Simulation summary

Q: What does r2SCAN+rVV10 give for Li₂PbThBr₈ (space group P1̄)?
A: The calculated smallest valence-to-conduction band separation at the same k-point is 3.74 eV and the bandgap calculated with spin–orbit coupling (SOC) is 3.24 eV.

Task: estimate the r2SCAN+rVV10 result for Ba₂AuZnN (space group P2₁/m).
Answer: formation energy per atom -0.60 eV atom⁻¹

Task: estimate the r2SCAN+rVV10 result for SnNbI6 (space group C2/m).
Answer: calculated E_g 0.42 eV

Q: What does r2SCAN give for MgHf₂Zr₆ (space group P6̄m2)?
A: The width of the hyperbolic region is 0.00 eV and the interband ε_2 averaged over 800–2500 nm is 49.

Q: What does r2SCAN+U give for Tl₂NpO₂F₄ (space group C2/m)?
A: The volume is 17.8 Å³/atom.

Q: What does r2SCAN give for wadeite-type Tl₂TiSi₃O₉?
A: The V_zz at the Tl nucleus is 9.45 ×10²¹ V/m², the η_Q(Tl) is 0.00, the V_zz at the Ti nucleus is -1.09 ×10²¹ V/m², the η_Q(Ti) is 0.00, the size of the Ti NMR quadrupolar coupling C_Q is 6.48 MHz and the maximum titanium nuclear quadrupole resonance (NQR) frequency is 1.39 MHz.

Task: estimate the r2SCAN result for MnTi₄N₅ (space group I4/mmm).
Answer: volume scaling exponent of the magnetic moment 0.71 and B 268 GPa

Q: What does r2SCAN+rVV10 give for Cs2MgSnS4 (space group I-4)?
A: The volume is 31.0 Å³/atom.

Task: estimate the HSE06 result for Cs₂(SH)Cl (space group P4/nmm).
Answer: calculated E_g 5.00 eV

Task: estimate the r2SCAN+rVV10 result for Ag₂BeCl₄ (space group I4̄2m).
Answer: avg. Bader charge (Ag) 0.63 e, avg. Bader charge (Be) 1.72 e and avg. Bader charge (Cl) -0.74 e

Q: What does r2SCAN give for Mg₂Pd₃Pt₃ (space group Pmmm)?
A: The free-carrier plasma frequency is 5.73 eV, the RMS Fermi velocity is 4.20 ×10⁵ m/s, the ρ_0λ product is 7.29 ×10⁻¹⁶ Ω m², the smallest intraband plasma frequency is 5.38 eV, the maximum plasma frequency is 6.04 eV and the product of resistivity and electron mean free path along the most favourable axis is 6.78 ×10⁻¹⁶ Ω m².

Task: estimate the r2SCAN result for Sc₃BS₆ (space group Cmc2₁).
Answer: formation energy relative to the convex hull 94 meV atom⁻¹, cohesive energy 5.28 eV atom⁻¹ and ρ 3.02 g/cm3

Q: What does r2SCAN give for NiPS (space group Pmn2₁)?
A: The N(E_F) is 0.49 per eV per atom.

Q: What does r2SCAN+rVV10 give for K6AlSb3 (space group P21/m)?
A: The average Bader volume of K is 24.7 Å^3, the average Bader volume of Al is 16.0 Å^3 and the average Bader volume of Sb is 65.3 Å^3.

Q: What does r2SCAN give for Fe₆NiRh (space group Cmmm)?
A: The magnetic moment per atom is 2.38 μ_B/atom.

Q: What does r2SCAN give for HfZr₂InB (space group P4/mmm)?
A: The absorptive part of the interband relative permittivity at 3 eV is 21 and the absorptive part of the interband relative permittivity at 5 eV is 7.6.